Calculated properties

TPSS gives a gallium substitutional on silicon (site 1 of 8) in rhombohedral GeSi8C (space group R3m, #160) (1 of 32 replaced) a density of states N(E) averaged over approximately E_F ± 0.4 eV of 0.098 states/eV per atom.
PET-MAD-S 1.6 (machine-learned potential) gives a palladium substitutional on copper in cubic intermetallic RuCu3Al8 (space group Pm-3m, #221) (1 of 6 replaced) a substitutional energy of -1.30 eV.
DFT-HSE06 predicts that tetragonal intermetallic Hf2Zn(100) (space group I4/mmm, #139) (8.0 Å slab) has a theoretical band-gap energy of 0.00 eV.
AM05 gives tetragonal intermetallic Sc3Rh2Pt(101) (space group P4/mmm, #123) (9.1 Å slab) a theoretical band-gap energy of 0.00 eV.
DFT-r2SCAN predicts that the neutral selenium vacancy in a sheet of Ni5GaSe2 (nickel gallium selenide) (32-atom supercell, elemental reference states) has an E_form of 2.76 eV.
DFT-PBEsol predicts that tetragonal Cd2SeTe (space group P4/nmm, #129) has an enthalpy of formation of -0.34 eV per atom.
DFT-PBEsol gives tetragonal intermetallic Ca2Ta2NiPd11 (space group I4/mmm, #139) a theoretical band-gap energy of 0.00 eV.
LAK predicts that a neutral palladium-on-gold antisite defect in hexagonal PdAuO2 (palladium gold oxide) (space group P63/mmc, #194) (32-atom host supercell) has a density of states N(E) averaged over approximately E_F ± 0.4 eV of 0.555 states/eV per atom.
vdW-DF3-opt1 predicts that the (10-10) surface of CsSnBi (space group P63mc) (7.9 Å film) has a work function Φ of 3.32 eV.
DFT-PBEsol gives HfTa2NbC4 (space group R3m) a density of states N(E) averaged over approximately E_F ± 0.2 eV of 0.291 states/eV per atom, a Hill-averaged shear modulus G_H of 221.9 GPa, a VRH-averaged elastic modulus E of 538.7 GPa, a C11 of 596.0 GPa, a C12 of 154.4 GPa and a C13 of 191.4 GPa.
DFT-HSE06 gives a (11-20)-oriented surface of rhombohedral ScZrP2 (scandium zirconium phosphide) (space group R-3m, #166) (5.5 Å slab) a work function Φ of 4.04 eV.
HISS gives a zirconium substitutional on titanium in a sheet of titanium(II) chloride (1 of 12 replaced) a theoretical largest spacing between adjacent energy levels near the Fermi level of 1.485 eV and a theoretical ε(lowest unoccupied) − ε(highest occupied) of 1.485 eV.